According to PBEsol on HSE06 geometries, iron at an interstitial site (Fe_i) in diamond cubic silicon (space group Fd-3m) (charge 0, spin 1, about Td symmetry, nucleus: Si with 4 Si at 2.36 Å, 6.09 Å from the atom with the most spin, mean of 24 alike) has an atomic spin population (Voronoi partitioning) of 0.000 electrons.